Computed values

Compound & Space group & Theory & Result \\
\hline
CaNi$_{5}$Zn$_{7}$ & Imm2 & r²SCAN & bulk resistivity times mean free path along the axis where the product is largest 28.7 ×10⁻¹⁶ Ω m² \\
C$_{2}$PN$_{3}$Cl$_{4}$ & Cmcm & r²SCAN+rVV10 & energy above the hull (EAH) 161 meV/atom; cohesive energy 4.15 eV atom⁻¹; mass per unit volume 2.09 g/cc \\
C8H8Br2CoN2S2 & C2/c & r²SCAN+rVV10 & electron effective mass m* 5.00 m₀ \\
K$_{2}$TlCaCl$_{6}$ & P2$_{1}$/c & r²SCAN+rVV10 & E$_{form}$ -2.04 eV atom⁻¹ \\
C$_{26}$H$_{30}$O$_{19}$ & C2 & r²SCAN+rVV10 & electron effective mass m$_{e}$* along the a direction 18 m₀ \\
ordered Hg$_{0.5}$Cd$_{0.5}$Se & I$\bar{4}$2d & r²SCAN+rVV10 & electron effective mass m* 0.03 m₀ \\
Ir5Pt & P4/mmm & r²SCAN & abs. cross section per particle volume (small sphere in water, 400–700 nm) 7.3 μm²/μm³; abs. cross section per particle volume (small sphere in water, 700–1350 nm) 1.7 μm²/μm³ \\
LiPmTe2 & R-3m & r²SCAN+rVV10 & avg. Bader charge (Li) 0.91 e; avg. Bader charge (Pm) 1.75 e; avg. Bader charge (Te) -1.33 e \\
PdBiSb & P2$_{1}$/m & HSE06 & calculated E$_{g}$ 0.00 eV \\
Li$_{4}$SnIrO$_{6}$ & C2 & r²SCAN & m$_{e}$* along b 7.4 m₀; electron effective mass m$_{e}$* along the a direction 31 m₀ \\
Ca$_{2}$GeAs$_{2}$ & P2$_{1}$/c & r²SCAN & mean Ca Bader volume 14.6 Å^3; mean Ge Bader volume 21.5 Å^3; mean As Bader volume 35.7 Å^3 \\
ScNbRh6 & Fm-3m & r²SCAN & volume per atom 14.6 Å3/atom \\
C$_{9}$H$_{21}$CuIN$_{3}$ & P$\bar{1}$ & r²SCAN+rVV10 & nearest-neighbour N–H distance 1.01 Å; nearest-neighbour H–C distance 1.09 Å; nearest-neighbour N–C distance 1.31 Å; nearest-neighbour N–Cu distance 1.97 Å; nearest-neighbour Cu–I distance 2.54 Å \\
CaSnSeS & Pmm2 & r²SCAN+rVV10 shifted to the HSE06 gap & calculated blueshift of the absorption onset from the bandgap 0.19 eV; direct optical absorption onset E$_{onset}$ at 10 μm⁻¹ 1.29 eV; coefficient of direct absorption for 589 nm light 37 per μm; maximum theoretical PV efficiency for a 0.5-micrometer-thick absorber (direct absorption only) 2.1 % \\
LiBa$_{4}$U$_{3}$O$_{12}$ & Im$\bar{3}$m & r²SCAN+U & volume per atom 16.6 Å3/atom \\
V3Se4 & P63/m & r²SCAN & nearest-neighbour V–Se distance 2.52 Å \\